Calculated properties

According to r2SCAN meta-GGA, Co substituting for Ge in rutile GeO2 (P42/mnm) (M_tot = 2 μ_B at q = -1, M_tot = 3 μ_B at q = -2, metastable state at q = -1) (remark: a lower electronic state was found; such barriers missed their lab check, and real ones can be far lower) has a classical electron capture barrier at charge -1 from the configuration coordinate diagram of 0.15 eV, a Marcus barrier for electron capture in charge state -1 of 0.14 eV and a Marcus barrier height for hole trapping at the defect with charge -2 of 0.46 eV.

According to r2SCAN meta-GGA, the Mn–B complex (Mn_Ga–B_Ga) in wurtzite GaN (P63mc) (charge 0, C1 symmetry, local vibrational mode: the 8th highest of 9, in a phonon gap) (remark: its lab check passed, but had no case like this) has a harmonic vibrational frequency of 433 cm⁻¹, a harmonic vibrational frequency with the defect's ¹¹B replaced by ¹⁰B of 436 cm⁻¹ and a harmonic wavenumber after ¹⁴N → ¹⁵N isotope substitution at an N site 1.62 Å from the defect B atom of 429 cm⁻¹.

According to transition-state theory on rev-vdW-DF2//r2SCAN+rVV10, the reaction O-H* + BCl3 → O-BCl2* + HCl (first ligand exchange) on hydroxylated monoclinic HfO2 (-111) with terminal and bridging OH densities of 2.3 and 2.3 nm⁻² respectively (computational cell spanning 1.31 nm^2) (remark: r2SCAN+rVV10 missed its lab check on barriers; a higher saddle may lie on the way; other bonds change too; the products lie above the transition state; the saddle may be that of another motion) has a log10(k/s⁻¹) from the adsorbed state at 100 °C of 5.3, a log10(k/s⁻¹) from the adsorbed state at 200 °C of 7.2, a log10(k/s⁻¹) from the adsorbed state at 300 °C of 8.5 and a log10(k/s⁻¹) from the adsorbed state at 400 °C of 9.4.

According to ωB97M-V/SMD//B3LYP-D4, the aqueous cleavage of the Ga-N bond of Ga(NH2)2(NH3)-NHGa(NH2)2(NH3) (a cluster model of GaN) by H2O2 (keeping its O-O bond) (3 further explicit waters, etchant at 1 mol/L, an alternative to the lowest path found, a path on which the metal first binds the new group) (remark: this method missed its lab check; the metal has fewer neighbors than in many solids, so may react far more easily than its film; the metal may hold too few waters; ωB97M-V's barriers on metals are below measured ones; forms with a further bridge, which can be much lower, were left out) has a Gibbs free energy of activation ΔG‡ at 25 °C for the greatest climb from the reactants or any previously reached minimum of 49.8 kJ mol⁻¹.

According to ωB97X-D3(BJ), the transition state for conversion of TaBr2Cl3 and HCl into TaBrCl4 and HBr by homogeneous vapor-phase protonolysis (singlet reaction channel) has a H-Br distance (forming bond) of 1.66 Å and a Mayer bond order of the forming H-Br bond of 0.50.

At the one-shot HSE06 on r2SCAN+rVV10 orbitals and geometries level, a free-standing Hf0.5Zr0.5O2 slab (parent phase: polar orthorhombic Pca21, orientation: (100), cation layers: 6) (c-axis polar, Hf and Zr planes alternating, (1×2) cell, no adsorbates, 1 Ba substituted for Hf and 1 O vacancy in each 51 Å² cell, dopants in the first cation layer at the face of lower vacuum level before doping) (remark: the same calculation in r2SCAN+rVV10 missed its lab check) shows a ΔE_seg(Ba) relative to the central layer, negative favors segregation of -2.758 eV per Ba.

At the DD-PBE0 on HSE06 geometries level, Mn substituting for Ga in zinc blende AsGa (F-43m) (charge 0, spin 2, about C3v symmetry, nucleus: Ga with 4 As at 2.43 to 2.46 Å, 4.04 Å from the atom with the most spin, mean of 6 alike) (remark: the isotropic part lacks core polarization) shows a gallium-69 contact hyperfine constant of 20.5 MHz and a ⁶⁹Ga anisotropic hyperfine parameter b (A∥ = a + 2b) of 0.85 MHz.

According to r2SCAN-D4//ωB97X-D3(BJ), the gas-phase dissociation CoCp(thf) → Co(thf) + Cp (thf: tetrahydrofuran) (remark: not checked against measurements) has a 0 K bond dissociation energy of 3.44 eV.

According to HSE06 hybrid DFT, the N–Li complex (N_O–Li_Mg) in periclase (MgO) (charge 0, spin 1, about C2v symmetry, nucleus: O with 6 Mg at 2.09 to 2.14 Å, 2.92 Å from the atom with the most spin, mean of 2 alike) has a l = 1 component of the spin population in the atom's PAW sphere of 0.043 electrons.

According to LAK on r2SCAN geometries, a Ga atom (bonded to 4 O; 3.55 Å from the defect) at an O vacancy (charge +2; the missing O was bonded to 3 Ga; nearest metals Ga at 2.2 Å, Ga at 2.6 Å, Ga at 2.9 Å, Ga at 3.1 Å and Ga at 3.1 Å) in amorphous In-Ga-O with In:Ga = 1:5 (remark: such values missed their lab check; a learned potential made the glass) has a quadrupole interaction constant C_Q of the ⁷¹Ga nucleus of -22.2 MHz.

According to DD-PBE0 on HSE06 geometries, Zr on La's site next to a vacancy of O in hexagonal La2O3 (P-3m1) (charge -2, spin 3/2, on the O site with 4 La at a mean 2.39 Å, about C3v symmetry, nucleus: Zr with 3 O at 2.06 Å, part of the defect, 3.42 Å from the atom with the most spin) has a spin-up minus spin-down electron count in the atom's Voronoi cell of 0.331 electrons.

According to r2SCAN with half a core hole, an O atom (neighbours Ga at 1.89 Å (which has 4 O), Ga at 1.90 Å (4 O), Zn at 1.97 Å (4 O)) in amorphous Ga-Zn-O with Ga:Zn = 1:2 (defect-free quenched configuration #5, spectral broadening 1 eV, measured ZnO peak used as the energy calibration standard) (remark: such values missed their lab check; a learned potential made the glass) has an onset energy of the oxygen K-edge NEXAFS spectrum at the 0.25 Mb level of 532.50 eV, a normalized first moment of the O K-edge XAS spectrum over 528–548 eV of 538.99 eV, an energy of the 1st of 3 peaks in the oxygen K-edge X-ray absorption spectrum of 535.9 eV, an O K-edge NEXAFS peak energy (2nd peak out of 3) of 539.1 eV and an O K-edge XAS peak energy E_peak (3rd of 3) of 541.2 eV.

At the rev-vdW-DF2 level, the surface step Al(acac)(CH3)2* → Al(CH3)2* + acac* on the ruthenium (10-11) surface (acac: acetylacetonate) (remark: this method missed its lab check; the path may rise further; only an estimate, as no saddle converged) shows an Ea from the adsorbed reactant of 1.66 eV and a transition-state level on the energy profile, with the gas-phase reactant as zero of -1.39 eV.

At the DFT-LDA level, an α-In2Se3-type monolayer of In2SSe2 (Se-In-S-In-Se from the bottom) (in a form that is polar, but stacked as AbBaC, on its own relaxed lattice) (remark: not checked against measurements) shows an E − E_polar of 11.56 meV per 5-atom cell.

According to G0W0@ωB97X-D3(BJ)//ωB97X-D3(BJ), gaseous Te(tBu)2 (name: bis(tert-butyl)tellurium) (remark: not checked against measurements) has an ionization energy of occupied level 14, counted from the highest, degenerate levels grouped of 18.1 eV, an ionization energy of occupied level 15, counted from the highest, degenerate levels grouped of 19.7 eV, an ionization energy of occupied level 16, counted from the highest, degenerate levels grouped of 22.3 eV and an ionization energy of occupied level 17, counted from the highest, degenerate levels grouped of 25.4 eV.

According to HSE06-D3(BJ)//r2SCAN+rVV10, the etch step (*O)3SiF + HF(g) → (*O)2SiF2 + *OH (HF breaking the Si-O back bond) on α-quartz SiO2(10-10) with 7.6 vicinal silanols per 100 Å² (lateral cell size: 1.31 nm²) (remark: r2SCAN+rVV10 missed its lab check on barriers; a lower path may exist) has an activation energy from the adsorbed state of 1.92 eV, a transition-state energy relative to the separated reactants of 1.26 eV and a back-reaction barrier of 1.56 eV.